DFT results

SOGGA gives the (010) surface of orthorhombic MgInBr₃ (space group Pnma, orthorhombic) (7.8 Å slab) an E_vac − E_VBM of 6.20 eV.
PET-OMat-S (machine-learned potential) gives hexagonal YNbN₂ (space group P6₃/mmc, hexagonal) a formation energy per atom of -1.49 eV/atom.
PBEsol+DMFT gives the (001) surface of monoclinic vanadium tetraphosphide (VP₄) (space group C2/m, monoclinic) (19.5 Å slab) a theoretical energy gap of 0.00 eV.
HSEsol gives the (112̄0) surface of monoclinic BeZnS₂ (space group Cm, monoclinic) (5.4 Å slab) an EA of 3.58 eV.
LDA gives the (110) surface of orthorhombic Sr₂Zn₃ (space group Cmce, orthorhombic) (9.9 Å slab) a theoretical energy gap of 0.00 eV.
PBEsol predicts that Hf2PdAu3 (space group P4mm) has a wavenumber of the lowest-lying optical phonon at the Brillouin zone centre (negative if imaginary) of 69.29 1/cm.
LDA gives the (110) surface of RuRh2Pd (space group P4/mmm) (7.6 Å film) (remark: doubtful: it includes the strain energy of another functional's geometry) an E_surf of 2.92 J/m².
BLYP gives the (001) surface of tetragonal VSn (space group I4/mmm, tetragonal) (7.4 Å slab) (remark: doubtful) a N(E) within ~0.2 eV of E_F of 0.844 states/eV per atom.
WC gives Ge6Si9Sb (space group P1) (middle pair) (remark: doubtful: it includes the strain energy of another functional's geometry) an E(pair) − E(isolated defects) of 0.315 eV.
PBEsol gives tetragonal Cr₃Rh₄ (space group I4/mmm, tetragonal) a wavenumber of the lowest-lying optical phonon at the Brillouin zone centre (negative if imaginary) of 46.86 1/cm.
SOGGA11 gives cubic Ti₈V₃CrIr₄ (space group Pm3̄m, cubic) a net magnetization of 0.00 μB per atom.
PBEsol gives SrCaCu2P2 (space group P-3m1) (remark: doubtful: it relaxed to a cell whose proportions differ from the given one's by over 8%) a volume of 18.9 Å3/atom.
PBEsol gives the (110) surface of triclinic copper tungstate (3.4 Å slab) (remark: not the ground state) an E_vac − E_VBM of 6.92 eV.
HSE06 predicts that tellurium-site phosphorus (PTe) (site 2 of 2) in orthorhombic ordered CaSe₀.₂₅Te₀.₇₅ (space group Cmmm, orthorhombic) (x_P = 8.33%) has a theoretical largest eigenvalue gap in the neighborhood of the Fermi level of 2.227 eV and a theoretical highest occupied to lowest unoccupied eigenvalue gap of 0.000 eV.
rVV10 predicts that a 2D sheet of monoclinic Mo₃S₂Se₃Te (space group Cm, monoclinic) (1 monolayer) has an electron effective mass m* of 0.60 m₀.
r2SCAN predicts that monoclinic Hf₅In₂ (space group C2/m, monoclinic) has a volume of 22.0 Å3/atom.
r2SCAN predicts that a neutral missing magnesium atom (VMg) (site 2 of 5) in monoclinic Mg₁₃Co (space group C2/m, monoclinic) (magnesium-rich, 28 atoms/cell) has a ΔE_f of 1.00 eV.
HSE06 gives bismuth-site tin (SnBi) in tetragonal BaPd₄Bi₂ (space group P4₂/mnm, tetragonal) (1 in every 8 substituted) an energy of substitution of -0.29 eV.
TASK gives the (010) surface of orthorhombic ordered In₀.₆Ga₀.₄P (space group Imm2, orthorhombic) (10.1 Å slab) a theoretical E_g^dir of 2.238 eV.
N12 gives the (112̄0) surface of rhombohedral NiCu₂Al (space group R3m, rhombohedral) (7.9 Å slab) a N(E) within ~0.2 eV of E_F of 0.489 states/eV per atom.
r2SCAN gives the (110) surface of triclinic lithium cadmium borate (LiCdBO₃) (space group P1̄, triclinic) (8.8 Å slab) an EA of 2.61 eV.
PBEsol gives the (001) surface of orthorhombic perovskite SmRhO₃ (5.3 Å slab) a largest on-site spin moment of 5.081 Bohr magnetons.
HSE06 gives the (010) surface of monoclinic Ag₂HgGeS₃Te (space group Cm, monoclinic) (4.0 Å slab) a mean nearest-neighbor separation of 2.302 Å, a film thickness (nucleus to nucleus) of 3.893 Å and a minimum interatomic distance of 2.121 Å.
PBEsol gives orthorhombic Ba₂IrO₃ (space group Immm, orthorhombic) a volume of 16.9 Å3/atom.